When LaHO2 in P2_1/m, #11 is calculated with DFT-PBEsol, the La-site bond length averaged over the 7 nearest neighbours is 2.478 Å.